Crystal & Case & Theory & Remark & net charge on the attacked Nb by Bader partitioning [e] & Leaving O Bader charge [e] & Bader charge of the sulfur from the molecule [e] & Bader charge on the transferred H atom [e] \\
\hline
Nb2O5 in the amorphous state & reaction Nb-O + H2S → Nb-SH + H-O of one molecule with one Nb-O bond, precursor state, intact molecule beside a representative 1.94 Å bond in a 166° Nb–O–Nb bridge, target Nb bound to 7 O, departing O to 2 Nb & r2SCAN+rVV10 & a learned potential made the glass & 2.78 & -1.09 & 0.09 & 0.00 \\